DFT results

1. CCHCCC adsorbed on Al/Ru-terminated RuAl(110): rev-vdW-DF2 d_min(C–Ru), adsorbate C to surface Ru 1.87 angstrom, d_min(C–Al), adsorbate C to surface Al 2.15 angstrom, longest C-C bond length in the adsorbate 1.42 angstrom, carbon–hydrogen bond length in the adsorbate 1.09 angstrom